DFT results

Task: estimate the ωB97M-V//ωB97X-D3(BJ) result for gaseous GeOF (name: fluorooxogermanium) (remark: spin-contaminated).
Answer: Ge 4s weight in the hole orbital created by vertical ionization 43 %, Ge 4p weight in the hole orbital created by vertical ionization 20 %, O 2p weight in the hole orbital created by vertical ionization 17 %, F 2p weight in the hole orbital created by vertical ionization 16 %, proportion of the orbital vacated on vertical ionisation lying outside the occupied shells of the free atoms 4 % and RMS radius of the orbital vacated by vertical ionization 1.6 Å